GaAl$_{2}$Se$_{3}$ in C2/m
functional: HSE06+D3
calculated electronic band gap: 2.46 eV

TaMoSi2C4 in P3m1, at 2 GPa
functional: vdW-DF3-opt1
mean density of states in a window of roughly ±0.2 eV centred on E$_{F}$: 0.397 states/eV per atom

GaIn$_{3}$NAs$_{3}$ in R3m, P = 2 GPa
functional: r2SCAN
lattice parameter a: 4.031 Å
lattice parameter c: 40.00 Å
theoretical density: 5.780 g/cm^3
mean nearest-neighbor separation: 2.412 Å
minimum distance from In to its nearest neighbors: 2.143 Å
distance from In to its farthest first-shell neighbor: 2.593 Å

ordered MgTe$_{0.2}$Se$_{0.8}$ in Immm, under biaxial strain of +2% in the (100) plane
functional: r2SCAN
remark: doubtful
conduction-band effective mass: 0.30 m0

ZnCd$_{4}$SeTe$_{4}$ in I$\bar{4}$m2
functional: r2SCAN
calculated direct band gap: 1.090 eV

In$_{2}$Ga$_{2}$Se$_{3}$Te$_{3}$ in P2/m
functional: r²SCAN+D3(BJ)
calculated electronic band gap: 0.00 eV

MoNb$_{2}$Al in Immm
functional: HSE06
mean density of states in a window of roughly ±0.2 eV centred on E$_{F}$: 0.545 states/eV per atom
average band velocity magnitude at E$_{F}$: 4.235 10⁵ m/s

ordered W$_{0.5}$Mo$_{0.5}$Pd$_{2}$ in P4/mmm, shear strain of +1.5% between the [001] and [110] directions
functional: r²SCAN+rVV10
reflectivity at 589 nm: 62.58 %
RI at 589 nm: 2.392
k (589 nm): 3.749
RI at 193 nm: 1.079
k (193 nm): 2.420